DFT results

## Ta(CH3O)4 adsorbed on Al-terminated Al3Ta(110) precovered with 10.8 O per nm², surface cell area 1.4 nm²
rev-vdW-DF2 results
remark: the surface itself rearranges; the layer rearranges into a lower form than its reference; the layer has a lower arrangement that the search missed
nearest-neighbour distance from adsorbate Ta to surface Ta: 2.79 Å
minimum adsorbate–surface Ta–Al distance: 2.80 Å
minimum adsorbate–surface O–Al distance: 1.91 Å
r_max(Ta–O), adsorbate-internal bonds: 2.02 Å
r_max(C–O), adsorbate-internal bonds: 1.45 Å